DFT results

compound, symmetry, system, method, result
B7N8Sc, "Cm, #8", uniaxial strain ε = +1% along [010], PBE+D3(BJ), distance from boron to the furthest atom in its first coordination sphere 1.663 angstrom; avg. transverse strain εT -0.185 %
AlBN2, "Amm2, #38", pressure: 4 GPa, PBE+D3(BJ), distance from boron to the furthest atom in its first coordination sphere 1.579 angstrom; ΔV/V0 -7.722 %
B2F8LiNa, "Amm2, #38", -1% biaxial strain parallel to (010), DFT (PBEsol), distance from boron to the furthest atom in its first coordination sphere 1.417 angstrom
orthorhombic B2Os, -, -, DFT (r2SCAN), distance from boron to the furthest atom in its first coordination sphere 1.906 angstrom
B2FeNi, "Imma, #74", +4.5% biaxial strain parallel to (001), DFT (PBEsol), distance from boron to the furthest atom in its first coordination sphere 2.214 angstrom; strain along the (001) plane normal -2.957 %
Fe2NiB3, Cmcm, -4.5% biaxial strain in the (001) plane, DFT (PBE), distance from boron to the furthest atom in its first coordination sphere 2.182 angstrom; strain along the (001) plane normal 4.911 %
B2FeMn, "P2_1/m, #11", +0.5% biaxial strain parallel to (001), DFT (PBEsol), distance from boron to the furthest atom in its first coordination sphere 1.802 angstrom; strain along the (001) plane normal -0.534 %
Al3B5N8, Pmm2, at 8 GPa, rev-vdW-DF2, distance from boron to the furthest atom in its first coordination sphere 1.628 angstrom; ΔV/V0 -13.12 %
BCoNi, "Fmmm, #69", pressure: 16 GPa, DFT (PBEsol), distance from boron to the furthest atom in its first coordination sphere 2.078 angstrom; ΔV/V0 -4.840 %
Al5B2P7, Imm2, +3% biaxial strain in the (001) plane, DFT (PBEsol), distance from boron to the furthest atom in its first coordination sphere 2.155 angstrom; strain along the (001) plane normal -2.568 %
B5N2P3, "Imm2, #44", +2% biaxial strain parallel to (010), DFT (PBE), distance from boron to the furthest atom in its first coordination sphere 1.955 angstrom; strain along the (010) plane normal -0.506 %
B5N2As3, Imm2, at 16 GPa, DFT (PBE), distance from boron to the furthest atom in its first coordination sphere 1.714 angstrom; ΔV/V0 -7.395 %
FeCoB, Cm, -0.8% uniaxial strain along [010], DFT (PBEsol), distance from boron to the furthest atom in its first coordination sphere 2.144 angstrom; avg. transverse strain εT 0.232 %
Al2B3GaN6, "Amm2, #38", pressure: 1 GPa, PBE+D3(BJ), distance from boron to the furthest atom in its first coordination sphere 1.672 angstrom; ΔV/V0 -3.015 %
SbB7N8, Cm, -1.5% uniaxial strain along [010], PBE+D3(BJ), distance from boron to the furthest atom in its first coordination sphere 1.463 angstrom
B3N2P, "Cm, #8", uniaxial strain ε = +1.2% along [010], DFT (PBEsol), distance from boron to the furthest atom in its first coordination sphere 1.679 angstrom; avg. transverse strain εT -0.137 %